Simulation summary

PBEsol gives a film, in (10-10) orientation, of AlO3Si (thickness: approx. 8 Å, indexing: ordered cell) an ionization energy of 5.92 eV.
PBEsol predicts that CuNi2In [Cmcm] has a volume of 12.8 Å³/atom.
HSE06 gives CdSe2Te2Zn3 [#8] a volume of 27.5 Å³/atom.
HSE06 predicts that Pb on the Ga site (Pb_Ga) (site 2 of 2) in CaGa4O7 [#15] (1/8 substitution) has a calculated widest gap near the Fermi level of 1.449 eV, a calculated gap between filled and empty levels of 0.984 eV, a net spin moment of the cell of 1 μB and a largest spin moment on one atom of 0.206 μB.
HSE03 gives a neutral Zr vacancy (V_Zr) in BCrZr [#129] (24 atoms per supercell) a density of states within about 0.4 eV of the Fermi level of 0.443 states/eV per atom, a spin polarisation near the Fermi level of 1.43 % and a largest spin moment on one atom of 0.212 μB.
HSE06 predicts that ordered Ta0.8Nb0.2Ir [#123] has a density of states within about 0.2 eV of the Fermi level of 0.621 states/eV per atom.
PBEsol+U+SOC gives a (100)-oriented GdO3Ti surface [#62] (5.6 Å thick) (remark: doubtful) an electron affinity of 3.17 eV.
PBEsol gives BeSb2Si [#122] (remark: without LO-TO splitting) a top optical phonon of 509 cm-1.